Computed values

Mo in Im-3m (in compression along [110], other stresses relaxed) was studied in DFT (r2SCAN), where its Mo–Mo bond length (most elongated bond, 10% compressive strain) equals 3.268 angstrom, its Mo–Mo bond length (most elongated bond, 11% compressive strain) equals 3.294 angstrom, its Mo–Mo bond length (most elongated bond, 12% compressive strain) equals 3.326 angstrom, its Mo–Mo bond length (most elongated bond, 13% compressive strain) equals 3.361 angstrom and its Mo–Mo bond length (most elongated bond, 14% compressive strain) equals 3.413 angstrom.